Calculated properties

According to HSE06, interstitial H in beta-Ga2O3 (space group C2/m) (charge +1) has an on-site force constant of H along the softest direction of 6.9 eV/Å², an intermediate principal value of the onsite force-constant tensor Φ_ii of the hydrogen atom of 7.4 eV/Å² and an on-site force constant of H along the stiffest direction of 13.7 eV/Å².